First-principles data

GGA-PBEsol gives Mn incorporated on the Ru sublattice in Ru2ZrBa3O9 [#194] (1/4 substitution) (remark: doubtful: the cells may be in different spin or electronic states, so their differences needn't come from the stated change) a DOS near EF (about ±0.4 eV) of 0.327 states/eV per atom.
GGA-PBEsol gives AgRaLiAs2 [#22] a DOS near EF (about ±0.4 eV) of 0.254 states/eV per atom, a Hill-averaged shear modulus GH of 34.13 GPa, a Young's modulus (Voigt–Reuss–Hill average) of 84.65 GPa, a Poisson's ratio νH in the Hill approximation of 0.240, a polycrystalline longitudinal sound velocity of 3.733 km s⁻¹ and a polycrystalline transverse sound velocity of 2.184 km s⁻¹.
r2SCAN+rVV10 gives a neutral vacant In site in InSc [#123] (cell size N_atoms = 32) a DOS near EF (about ±0.4 eV) of 0.853 states/eV per atom.
WC predicts that BiSc2O2 [#139] has a ΔHf of -2.73 eV atom⁻¹.
PET-OMat-S (machine-learned potential) gives Au5Ba2As3 [#115] a C44 of 14.32 GPa, a Poisson's ratio νH in the Hill approximation of 0.376, a polycrystalline longitudinal sound velocity of 2.927 km s⁻¹, a polycrystalline transverse sound velocity of 1.304 km s⁻¹ and a Debye temperature (elastic) of 150.1 K.
GGA-PBEsol predicts that Zn4CdS5(100) surface [#44] (7.7 Å thick layer) has a surface energy per unit area of 0.49 J/m².
r²SCAN gives AlPt2Hf2Sb [#122] a volume per atom of 20.5 A^3/atom.
HSE predicts that the (100) surface of NpCuPO [P4/nmm] (3.7 Å film) has a total magnetic moment per atom of 0.78 μ_B/atom.